DFT results

Cu4YGe2 [P4_2/mnm, tetragonal] / DFT-r2SCAN / DOS at the Fermi level: 0.39 per eV per atom
Ag5Zn2Sn [Immm] / DFT-r2SCAN / DOS at the Fermi level: 0.28 per eV per atom
Ru3Ta [R-3m, rhombohedral] / DFT-r2SCAN / DOS at the Fermi level: 1.09 per eV per atom
PdRhMnGe [I-4m2, tetragonal] / DFT-r2SCAN / DOS at the Fermi level: 0.37 per eV per atom
Mg3Ir4Al [P4/mmm] / DFT-r2SCAN / DOS at the Fermi level: 0.45 per eV per atom
Ba2In2Bi2As [C2/m] / r2SCAN+rVV10 / DOS at the Fermi level: 0.27 per eV per atom
CuBi2S4 [Pnma, orthorhombic] / r2SCAN+rVV10 / DOS at the Fermi level: 0.62 per eV per atom
Ca3Ni2As3 [Cmcm] / DFT-r2SCAN / DOS at the Fermi level: 0.46 per eV per atom
InCu2Rb3F9 [C2/m, monoclinic] / r2SCAN+U / DOS at the Fermi level: 0.056 per eV per atom
AuAgPd2 [R3m, rhombohedral] / DFT-r2SCAN / DOS at the Fermi level: 0.70 per eV per atom
Pd6CrMg [P4/mmm, tetragonal] / DFT-r2SCAN / DOS at the Fermi level: 0.98 per eV per atom
Ga3Pd4ScLa2 [P-4m2, tetragonal] / DFT-r2SCAN / DOS at the Fermi level: 0.65 per eV per atom